{"compound": "Be-doped polar orthorhombic Hf0.5Zr0.5O2 (Pca2₁) with Be on 3.12% of cation sites and charge-compensating vacancies on 1.56% of O sites", "system": "-2% biaxial strain relative to the polar phase's (001) plane, lowest-energy orientation for this phase, one Zr16Hf15BeO63 SQS cell", "method": "r2SCAN", "remark": "not checked against measurements", "energy relative to the polar Pca21 film [meV per formula unit]": -23.9}
{"compound": "tetragonal (P42/nmc) HfO2 with Ca on 6.25% of the cation sites and compensating vacancies on 3.12% of the O sites", "system": "clamped to the polar phase's (001) plane at +2% biaxial strain, in its own lowest orientation, one quasi-random Hf30Ca2O62 cell", "method": "HSE06 on r2SCAN+rVV10 geometries", "remark": "the same calculation in r2SCAN+rVV10 missed its lab check; the tetragonal cell is distorted, and is tetragonal only on average", "energy relative to the polar Pca21 film [meV per formula unit]": 3.6}
{"compound": "polar orthorhombic (Pca21) ZrO2 with Sr on 6.25% of the cation sites and compensating vacancies on 3.12% of the O sites", "system": "clamped to the polar phase's (001) plane at -2% biaxial strain, in its own lowest orientation, one quasi-random Zr30Sr2O62 cell", "method": "PBEsol", "remark": "not checked against measurements", "energy relative to the polar Pca21 film [meV per formula unit]": -22.8}
{"compound": "strontium-doped HfO2, monoclinic P21/c polymorph, 6.25% cation-site substitution, 3.12% of O sites vacant as compensation", "system": "+2% biaxial strain relative to the polar phase's (001) plane, lowest-energy orientation for this phase, one Hf30Sr2O62 SQS cell", "method": "r2SCAN+rVV10", "remark": "not checked against measurements", "energy relative to the polar Pca21 film [meV per formula unit]": -34.2}
{"compound": "Al:ZrO2 in the antipolar Pbca phase, 12.5 cation% Al, with compensating V_O on 3.12% of O sites", "system": "0% biaxial strain relative to the polar phase's (111) plane, lowest-energy orientation for this phase, one Zr28Al4O62 SQS cell", "method": "HSE06 on r2SCAN+rVV10 geometries", "remark": "not checked against measurements; the polar phase is strongly distorted", "energy relative to the polar Pca21 film [meV per formula unit]": 45.1}
{"compound": "monoclinic ZrO2 (P21/c) with uncompensated O vacancies on 3.12% of O sites", "system": "Zr32O62 cell, energetically most favorable orientation of this phase when held to the polar phase's (111) plane at +2% equibiaxial strain", "method": "r2SCAN+rVV10", "remark": "not checked against measurements", "energy relative to the polar Pca21 film [meV per formula unit]": -7.5}
{"compound": "O-deficient t-Hf0.5Zr0.5O2 (P42/nmc) with 3.12% of O sites vacant and uncompensated", "system": "-2% biaxial strain relative to the polar phase's (001) plane, lowest-energy orientation for this phase, one Hf16Zr16O62 SQS cell", "method": "LDA", "remark": "the same calculation in r2SCAN+rVV10 missed its lab check", "energy relative to the polar Pca21 film [meV per formula unit]": 18.9}
{"compound": "La-doped polar orthorhombic HfO2 (Pca2₁) with La on 6.25% of cation sites and charge-compensating vacancies on 1.56% of O sites", "system": "-2% biaxial strain relative to the polar phase's (001) plane, lowest-energy orientation for this phase, one Hf30La2O63 SQS cell", "method": "LDA", "remark": "not checked against measurements", "energy relative to the polar Pca21 film [meV per formula unit]": -23.7}